{"formula": "Ni2SiAs", "sg": "P2_1/m", "xc": "the learned potential PET-OMATPES (at r2SCAN's structures)", "ML-potential formation energy E_form [eV per atom]": -0.330, "MLIP energy relative to the mixture or to the other trial [meV atom⁻¹]": 88, "ML-potential pressure P at the DFT lattice parameters [GPa]": 0.1}
{"formula": "TiBe", "sg": "Pm-3m", "xc": "the learned potential PET-OMATPES (at r2SCAN+rVV10's structures)", "ML-potential formation energy E_form [eV per atom]": -0.173, "machine-learned force field energy relative to decomposition products of other compositions [meV atom⁻¹]": 23, "ML-potential pressure P at the DFT lattice parameters [GPa]": 0.8}
{"formula": "Ca3Cu3Ge4", "sg": "Cmcm", "xc": "the learned potential PET-MAD (at r2SCAN's structures)", "ML-potential formation energy E_form [eV per atom]": -0.515, "MLIP energy relative to the mixture or to the other trial [meV atom⁻¹]": -3, "ML-potential pressure P at the DFT lattice parameters [GPa]": 0.2}
{"formula": "NiSeS", "sg": "P2/m", "xc": "the learned potential PET-OMATPES (at r2SCAN's structures)", "ML-potential formation energy E_form [eV per atom]": -0.297, "MLIP energy relative to the mixture or to the other trial [meV atom⁻¹]": 50, "ML-potential pressure P at the DFT lattice parameters [GPa]": 0.1}